Calculated properties

PET-OMat-S+D3(BJ) (machine-learned potential) predicts that MnCaF6 [C2/m] has an elastic Debye temperature of 358.7 K. GGA-PBEsol gives Lu2AlNbO7 [Cm] an elastic Debye temperature of 375.7 K. r2SCAN meta-GGA gives Al3SbO7 [R3m] an elastic Debye temperature of 619.5 K. SevenNet-l3i5 (machine-learned potential) gives GaRhZr [P6_3/mmc] an elastic Debye temperature of 185.3 K. GGA-PBEsol gives AlZr3S [Cmcm] an elastic Debye temperature of 375.7 K. HSE06 hybrid DFT gives SrSiOSe2 [P212121] an elastic Debye temperature of 256.7 K. PET-OMat-S (machine-learned potential) predicts that PdZrSi [P6_3mc] has an elastic Debye temperature of 382.3 K. r2SCAN meta-GGA predicts that Ga2AgLiSe4 [I-4] has an elastic Debye temperature of 227.4 K. r2SCAN meta-GGA gives AlNb3N [Cmcm] an elastic Debye temperature of 491.2 K. GGA-PBEsol predicts that MgAl2SiO6 [R-3] has an elastic Debye temperature of 956.5 K. DFT-LDA predicts that InAuS2 [P4_2/m] (remark: doubtful: it relaxed to a cell whose proportions differ from the given one's by over 8%) has an elastic Debye temperature of 112.1 K. HSE06 hybrid DFT predicts that SnFeLaSrO6 [Pc] (remark: not the ground state) has an elastic Debye temperature of 505.2 K. r2SCAN meta-GGA predicts that BaLiBi [P63/mmc] has an elastic Debye temperature of 203.6 K. MACE-MPA-0 (machine-learned potential) predicts that Hg3Mn2Hf [P4/mmm] has an elastic Debye temperature of 189.5 K. HSE06 hybrid DFT gives barium ruthenate (BaRuO3) [P2_1/m] an elastic Debye temperature of 414.3 K. GGA-PBEsol gives Rh5Ta [Cmmm] an elastic Debye temperature of 467.2 K. r2SCAN meta-GGA gives LaTlSeTe [P-6m2] an elastic Debye temperature of 160.9 K. HSE06 hybrid DFT predicts that gamma-titanium aluminide has an elastic Debye temperature of 608.5 K. MACE-MPA-0 (machine-learned potential) gives Sn5GeSi4 [Cm] an elastic Debye temperature of 241.3 K. GGA-PBEsol predicts that BiNbO4 [P2/c] has an elastic Debye temperature of 381.9 K. GGA-PBEsol gives TaWIrCo5 [Amm2] an elastic Debye temperature of 466.4 K. GGA-PBEsol predicts that TaZrScO6 [P-31c] has an elastic Debye temperature of 537.8 K. GGA-PBEsol predicts that Heusler InFeCo2 has an elastic Debye temperature of 385.6 K. r2SCAN meta-GGA predicts that AgHf [P4/nmm] has an elastic Debye temperature of 265.2 K.